DFT results

IrAl (Pm-3m), free-standing 0.98 nm diameter [110] nanowire, 24 atoms per repeat, as Al12Ir12 / r²SCAN (remark: not checked against measurements) / per-atom excess energy E_exc vs. bulk (0 K) 0.935 eV per atom / effective surface energy γ_eff at 0 K (excess energy per nominal area) 2.75 J/m2
titanium disilicide (Cmcm), glide by [100] on the (001) slip plane, slip between atomic layers separated by 1.78 Å, b > c > a / r²SCAN (remark: not checked against measurements) / γus (normal relaxation only) 1904 mJ/m² / position of the unstable stacking fault as a fraction of the slip vector (normal relaxation only) 0.5 / maximum restoring stress, relaxation along the plane normal only 24.14 GPa
an isolated pair of neutral Zn and Ir atoms, lowest electronic state found, relative to the separate atoms / scalar-relativistic LDA (remark: not checked against measurements; lacks spin-orbit coupling, which matters here) / interatomic potential energy U(r) at r = 1 Å 164.6 eV / interatomic potential energy U(r) at r = 1.1 Å 101.7 eV / interatomic potential energy U(r) at r = 1.2 Å 63.11 eV / interatomic potential energy U(r) at r = 1.3 Å 39.16 eV / interatomic potential energy U(r) at r = 1.4 Å 23.99 eV / interatomic potential energy U(r) at r = 1.5 Å 14.29 eV
gaseous W(iPr)F5, name: pentafluoro(isopropyl)tungsten / B2GP-PLYP-D3(BJ)//ωB97X-D3(BJ) (remark: not checked against measurements) / ionisation energy (vertical) 10.61 eV / EA (vertical) 2.04 eV / adiabatic electron affinity 2.68 eV / anion VDE 3.21 eV
Mo(C6H6) adsorbed on Si-terminated tetragonal MoSi2(112) / r2SCAN+rVV10//rev-vdW-DF2 (remark: the same calculation in rev-vdW-DF2 missed its lab check) / formation energy relative to Mo(s), CH4(g) and H2(g) 5.11 eV
gas-phase dissociation BMe(OtBu)⁺ → B(OtBu)⁺ (as loosely held pieces) + CH3 / ωB97M-V//ωB97X-D3(BJ) (remark: not checked against measurements) / dissociation energy at 0 K 5.36 eV
an O vacancy near the interface of amorphous SiO2 on amorphous InGaZnO4 (model 2), 4.2 Å into the amorphous InGaZnO4 from interface 1, at a site bonded to 3 Ga / HSE (remark: one site in one model; a metastable level; the glass itself may hold the carrier; this method missed its lab check; includes rebonding) / vertical charge transition level above the VBM of amorphous InGaZnO4 (charge +1 → 0) 3.15 eV / Franck-Condon relaxation energy in charge state 0 after the vertical transition from +1 0.97 eV / vertical charge transition level above the VBM of amorphous InGaZnO4 (charge 0 → +1) 0.78 eV / Franck-Condon relaxation energy in charge state +1 after the vertical transition from 0 1.39 eV / ΔQ between the relaxed geometries of charge states +1 and 0 6.2 amu^½ Å
gas-phase reaction WO2(NMe2)2 → WO2H(NMe2) + MeN=CH2 / ωB97M(2)//PBE0-D3(BJ) (remark: not checked against measurements) / ΔH‡ (298 K), one step 209.7 kJ mol⁻¹
titanium monosilicide (Pnma), suspended 0.42 nm diameter [100]-oriented nanowire, wire stoichiometry Ti3Si3, 6 atoms in the 1D unit cell / r²SCAN (remark: partly reconstructed from the ideal cut; magnetic here, unlike the bulk, perhaps spuriously) / largest atomic moment, m_max 0.87 μB / lowest signed atom-resolved magnetic moment (positive along the largest moment) -0.10 μB / Σμ_i over all atoms in the 6-atom cell 1.80 μB
wet chemical oxidation of the Si-Ge bond in SiGe (cluster model SiH2(OH)-Ge(GeH3)3) by HO2⁻ in water, stepwise oxidative pathway, 1 M etchant, 3 added explicit waters / ωB97M-V/SMD//B3LYP-D4 (remark: this method missed its lab check; the change with temperature is unreliable; ωB97M-V's barriers for Ge and SiGe are far above those from measured etch rates) / ΔG‡(80 °C, largest rise from reactants or any earlier minimum) 31.1 kJ mol⁻¹ / log10 of the reaction rate per bond in 1/s from the Eyring equation at 80 °C with 1 M etchant 8.3
anatase TiO2 with 1 Sc for Ti and 1 Sb for Ti in 8 formula units, lowest arrangement found, stress-free, space group Cm, the ideal anatase cell's axes a ≤ b / GGA-PBEsol (remark: not checked against measurements) / cell parameter a 3.809 angstrom / b lattice parameter 3.814 angstrom / unit cell parameter c 9.758 angstrom / Vf.u. 35.43 Å³ / largest cell-angle deviation Δθ_max from 90° 0.1 deg
methylated amorphous SiO2 (a model of SiOCH), with 2.8 Si-CH3 and 1.4 OH per nm², reaction O-H* + CoCp2 → O-Co(C5H5)* + CpH (CoCp2 = bis(cyclopentadienyl)cobalt) at a full inhibitor layer of (dimethylamino)trimethylsilane (bound by SiMe3(NMe2) + H* → SiC3H9* + C2H7N; 0.7 per nm²), 1.45 nm² cell, gas at 10 Pa / transition-state theory on HSE06-D3(BJ)//r2SCAN+rVV10 (remark: not checked against measurements; its electronic state is in doubt; one patch of a glass that a learned potential made; the slab may have a lower form; with estimated vibrations) / log10 of the net turnover frequency in s⁻¹ at 150 °C, neglecting competing reactions -13.2 / log10 of the net turnover frequency in s⁻¹ at 250 °C, neglecting competing reactions -10.7 / log10 of the net turnover frequency in s⁻¹ at 350 °C, neglecting competing reactions -9.0
dissociative ionization of gaseous SiClI2 into SiClI + I⁺ + 2 e⁻ by electron impact / r2SCAN-D4//ωB97X-D3(BJ) (remark: not checked against measurements) / Eth (thermochemical, 0 K) 12.14 eV
bare CoSi2(111), ending in a Si-Co-Si trilayer, surface Si atom (bonded to 3 Co and Si, and to N of the adsorbate; 1.4 Å below the adsorbate-free surface's top heavy atom) beside adsorbed atomic N, coverage 0.91 per nm² / RPBE ΔSCF on r2SCAN+rVV10 geometries (remark: its lab check passed, but had no case like this; a bond of the surface opens) / Si 2p3/2 core-level binding energy relative to EF (calibrated against one experimental peak) 99.82 eV / XPS chemical shift of Si 2p3/2 from the substrate component 0.32 eV
the reaction cyclo[C(CH2CH3)CH2CH2CH2CH]* → cyclo[C(CH2CH3)CH2CH2CHCH]* + H* on Ru/Si-terminated CsCl-type RuSi(110) / harmonic transition-state theory on optB88-vdW//rev-vdW-DF2 (remark: the same calculation in rev-vdW-DF2 missed its lab check on barriers) / 200 °C forward rate constant, log10(k/s⁻¹) 3.6 / 300 °C forward rate constant, log10(k/s⁻¹) 5.2 / 400 °C forward rate constant, log10(k/s⁻¹) 6.3 / log10 of the reverse reaction rate per site in s⁻¹ at unit coverages and 300 °C 7.1 / reactive sticking coefficient at 300 °C (log10) -5.2
ZrO2 (Pca2₁) doped with Ce at 3.12% of the cation sublattice, σ = 0, single SQS configuration, Zr31CeO64 / HSE / average clamped static dielectric constant 25.4 / static dielectric constant for E ∥ a (long axis), clamped cell 21.4 / ε22(0), electronic plus ionic, at fixed strain 27.3 / static k value along the polar c axis at fixed strain 27.5